DFT results

With r²SCAN+rVV10, we obtain for antipolar orthorhombic (Pbca) Hf0.5Zr0.5O2 with Y on 6.25% of the cation sites, Ti on 3.12% of the cation sites and compensating vacancies on 1.56% of the O sites (stress-free, one quasi-random Zr15Hf14Y2TiO63 cell) (remark: not checked against measurements) a pseudocubic short-axis length of 5.039 Å, an intermediate pseudocubic lattice parameter of 5.069 Å and a largest of the three pseudocubic cell lengths of 5.248 Å.
With DFT (r2SCAN), we obtain for the tetragonal polymorph of ZrO2 (P42/nmc) with 3.12% of its cation sites taken by Al and 3.12% by Ta (stress-free, Zr30AlTaO64 SQS supercell, one configuration) (remark: not checked against measurements) a pseudocubic short-axis length of 5.083 Å, an intermediate pseudocubic lattice parameter of 5.083 Å and a largest of the three pseudocubic cell lengths of 5.244 Å.
With DFT-LDA, we obtain for polar orthorhombic (Pca21) ZrO2 with Sc on 6.25% of the cation sites and compensating vacancies on 1.56% of the O sites (epitaxial constraint: polar phase (111), biaxial strain -1%, orientation of lowest energy for this phase, 1 SQS, Zr30Sc2O63) (remark: not checked against measurements) a pseudocubic short-axis length of 5.000 Å, an intermediate pseudocubic lattice parameter of 5.027 Å and a largest of the three pseudocubic cell lengths of 5.177 Å.
Calculations on tetragonal P42/nmc Hf0.5Zr0.5O2 with Ce substituting 6.25% of the cations (epitaxial constraint: polar phase (111), biaxial strain 0%, orientation of lowest energy for this phase, 1 SQS, Hf15Zr15Ce2O64) with DFT-LDA (remark: not checked against measurements) yield a pseudocubic short-axis length of 5.038 Å, an intermediate pseudocubic lattice parameter of 5.046 Å and a largest of the three pseudocubic cell lengths of 5.138 Å.
Calculations on t-ZrO2:Sb (P42/nmc) with 12.5% Sb on the cation sublattice and 3.12% charge-compensating V_O on the O sublattice (stress-free, Zr28Sb4O62 SQS supercell, one configuration) with r²SCAN+rVV10 (remark: not checked against measurements; the tetragonal cell is distorted, and is tetragonal only on average) yield a pseudocubic short-axis length of 5.095 Å, an intermediate pseudocubic lattice parameter of 5.131 Å and a largest of the three pseudocubic cell lengths of 5.249 Å.
With DFT (r2SCAN), we obtain for tetragonal (P42/nmc) ZrO2 with Gd on 12.5% of the cation sites and Nb on 12.5% of the cation sites (stress-free, one quasi-random Zr24Gd4Nb4O64 cell) (remark: not checked against measurements) a pseudocubic short-axis length of 5.133 Å, an intermediate pseudocubic lattice parameter of 5.148 Å and a largest of the three pseudocubic cell lengths of 5.235 Å.
Calculations on P21/c Hf0.5Zr0.5O2 co-doped with 12.5% Gd and 6.25% Ti on the cation sublattice, charge-compensated by vacancies on 3.12% of O sites (stress-free, Hf13Zr13Gd4Ti2O62 SQS supercell, one configuration) with hybrid DFT (HSE06) (remark: not checked against measurements) yield a pseudocubic short-axis length of 5.198 Å, an intermediate pseudocubic lattice parameter of 5.209 Å and a largest of the three pseudocubic cell lengths of 5.337 Å.
With DFT (r2SCAN), we obtain for titanium-doped HfO2, antipolar orthorhombic phase (Pbca), dopant concentration 18.8% of cation sites (stress-free, Hf26Ti6O64 SQS supercell, one configuration) (remark: not checked against measurements) a pseudocubic short-axis length of 4.949 Å, an intermediate pseudocubic lattice parameter of 5.018 Å and a largest of the three pseudocubic cell lengths of 5.181 Å.
Calculations on antipolar orthorhombic (Pbca) HfO2 with Zr on 75% of the cation sites, with the dopants filling adjacent cation planes in turn, normal to the polar phase's c axis (no applied stress or strain, modeled with a Zr24Hf8O64 cell) with DFT-LDA yield a pseudocubic short-axis length of 4.977 Å, an intermediate pseudocubic lattice parameter of 5.023 Å and a largest of the three pseudocubic cell lengths of 5.202 Å.
Calculations on antipolar orthorhombic Pbca Hf0.5Zr0.5O2 with an yttrium cation fraction of 12.5% and a compensating oxygen-vacancy concentration of 3.12% of O sites (stress-free, Hf14Zr14Y4O62 SQS supercell, one configuration) with DFT (r2SCAN) yield a pseudocubic short-axis length of 5.076 Å, an intermediate pseudocubic lattice parameter of 5.139 Å and a largest of the three pseudocubic cell lengths of 5.268 Å.
Calculations on HfO2 (Pbcn, SG 60) with titanium at 9.38% of cation sites (stress-free, Hf29Ti3O64 SQS supercell, one configuration) with DFT (PBEsol) (remark: not checked against measurements) yield a pseudocubic short-axis length of 4.876 Å, an intermediate pseudocubic lattice parameter of 5.165 Å and a largest of the three pseudocubic cell lengths of 5.689 Å.
Calculations on Sc:HfO2, tetragonal P42/nmc, 6.25% cation-site substitution with 1.56% compensating and 3.12% additional uncompensated O-site vacancies (stress-free, Hf30Sc2O61 SQS supercell, one configuration) with r²SCAN+rVV10 (remark: not checked against measurements; the tetragonal cell is distorted, and is tetragonal only on average) yield a pseudocubic short-axis length of 5.042 Å, an intermediate pseudocubic lattice parameter of 5.077 Å and a largest of the three pseudocubic cell lengths of 5.137 Å.
Calculations on tetragonal P42/nmc ZrO2 with Si substituting 6.25% of the cations (epitaxial constraint: polar phase (001), biaxial strain -3%, orientation of lowest energy for this phase, 1 SQS, Zr30Si2O64) with DFT (PBEsol) (remark: not checked against measurements; the tetragonal cell is distorted, and is tetragonal only on average) yield a pseudocubic short-axis length of 4.887 Å, an intermediate pseudocubic lattice parameter of 5.131 Å and a largest of the three pseudocubic cell lengths of 5.258 Å.
With DFT (r2SCAN), we obtain for monoclinic (P21/c) Hf0.5Zr0.5O2 with Gd on 6.25% of the cation sites, Ge on 3.12% of the cation sites and compensating vacancies on 1.56% of the O sites (stress-free, one quasi-random Zr15Hf14Gd2GeO63 cell) (remark: not checked against measurements) a pseudocubic short-axis length of 5.170 Å, an intermediate pseudocubic lattice parameter of 5.216 Å and a largest of the three pseudocubic cell lengths of 5.334 Å.
With DFT-LDA, we obtain for Be-doped monoclinic HfO2 (P21/c) with Be on 3.12% of cation sites and charge-compensating vacancies on 1.56% of O sites (epitaxial constraint: polar phase (001), biaxial strain -2%, orientation of lowest energy for this phase, 1 SQS, Hf31BeO63) (remark: not checked against measurements) a pseudocubic short-axis length of 4.892 Å, an intermediate pseudocubic lattice parameter of 5.078 Å and a largest of the three pseudocubic cell lengths of 5.284 Å.
With r²SCAN+rVV10, we obtain for polar orthorhombic (Pca21) HfO2 with Si on 6.25% of the cation sites (clamped to the polar phase's (111) plane at -1% biaxial strain, in its own lowest orientation, one quasi-random Hf30Si2O64 cell) (remark: not checked against measurements) a pseudocubic short-axis length of 4.972 Å, an intermediate pseudocubic lattice parameter of 5.011 Å and a largest of the three pseudocubic cell lengths of 5.257 Å.
Calculations on antipolar orthorhombic (Pbca) HfO2 with Y on 12.5% of the cation sites, Ge on 6.25% of the cation sites and compensating vacancies on 3.12% of the O sites (stress-free, one quasi-random Hf26Y4Ge2O62 cell) with DFT (r2SCAN) (remark: not checked against measurements) yield a pseudocubic short-axis length of 5.067 Å, an intermediate pseudocubic lattice parameter of 5.099 Å and a largest of the three pseudocubic cell lengths of 5.228 Å.
With hybrid DFT (HSE06), we obtain for P42/nmc tetragonal ZrO2:(Nb,N), Nb on 6.25% of cation sites, N on 3.12% of anion sites (stress-free, Zr30Nb2O62N2 SQS supercell, one configuration) (remark: not checked against measurements) a pseudocubic short-axis length of 5.074 Å, an intermediate pseudocubic lattice parameter of 5.075 Å and a largest of the three pseudocubic cell lengths of 5.215 Å.
Calculations on titanium-doped ZrO2, antipolar orthorhombic phase (Pbca), dopant concentration 6.25% of cation sites (epitaxial constraint: polar phase (001), biaxial strain -2%, orientation of lowest energy for this phase, 1 SQS, Zr30Ti2O64) with DFT (PBEsol) (remark: not checked against measurements) yield a pseudocubic short-axis length of 4.929 Å, an intermediate pseudocubic lattice parameter of 5.144 Å and a largest of the three pseudocubic cell lengths of 5.233 Å.
Calculations on Mg-doped monoclinic Hf0.5Zr0.5O2 (P21/c) with Mg on 3.12% of cation sites and charge-compensating vacancies on 1.56% of O sites (stress-free, Zr16Hf15MgO63 SQS supercell, one configuration) with hybrid DFT (HSE06) (remark: not checked against measurements) yield a pseudocubic short-axis length of 5.142 Å, an intermediate pseudocubic lattice parameter of 5.180 Å and a largest of the three pseudocubic cell lengths of 5.308 Å.
With DFT (r2SCAN), we obtain for m-phase HfO2 (P21/c) with a cerium content of 6.25% of all cations (epitaxial constraint: polar phase (001), biaxial strain -1%, orientation of lowest energy for this phase, 1 SQS, Hf30Ce2O64) (remark: not checked against measurements) a pseudocubic short-axis length of 5.007 Å, an intermediate pseudocubic lattice parameter of 5.216 Å and a largest of the three pseudocubic cell lengths of 5.346 Å.
Calculations on polar orthorhombic (Pca21) ZrO2 with Ca on 3.12% of the cation sites and compensating vacancies on 1.56% of the O sites (epitaxial constraint: polar phase (111), biaxial strain +1%, orientation of lowest energy for this phase, 1 SQS, Zr31CaO63) with DFT (r2SCAN) (remark: not checked against measurements) yield a pseudocubic short-axis length of 5.097 Å, an intermediate pseudocubic lattice parameter of 5.131 Å and a largest of the three pseudocubic cell lengths of 5.311 Å.
With r²SCAN+rVV10, we obtain for antipolar orthorhombic (Pbca) HfO2 with Mg on 3.12% of the cation sites and compensating vacancies on 1.56% of the O sites (clamped to the polar phase's (111) plane at +1% biaxial strain, in its own lowest orientation, one quasi-random Hf31MgO63 cell) (remark: not checked against measurements) a pseudocubic short-axis length of 5.024 Å, an intermediate pseudocubic lattice parameter of 5.073 Å and a largest of the three pseudocubic cell lengths of 5.246 Å.
Calculations on antipolar orthorhombic Pbca ZrO2 with an yttrium cation fraction of 6.25% and a compensating oxygen-vacancy concentration of 1.56% of O sites (epitaxial constraint: polar phase (001), biaxial strain +1%, orientation of lowest energy for this phase, 1 SQS, Zr30Y2O63) with r²SCAN+rVV10 (remark: not checked against measurements) yield a pseudocubic short-axis length of 5.015 Å, an intermediate pseudocubic lattice parameter of 5.127 Å and a largest of the three pseudocubic cell lengths of 5.333 Å.